First-principles data

We ran HSE06 on Sr2AsCl in R-3m and found that its calculated min. direct gap is 2.05 eV.